DFT results

## CrRhNi2 (I-4m2)
PBEsol results
atomic volume: 11.5 Å3/atom

## PrPtPdGa (P63mc)
PBEsol results
atomic volume: 19.0 Å3/atom

## As5BiSe6Te3 (P3m1), fixed BiSb5Se6Te3 cell
HSE06+D3 results
calculated smallest direct gap: 0.613 eV

## Ni2AuCuIn2 (P3m1)
vdW-DF2 results
electronic density of states near the Fermi level (within about 0.2 eV): 0.461 states/eV per atom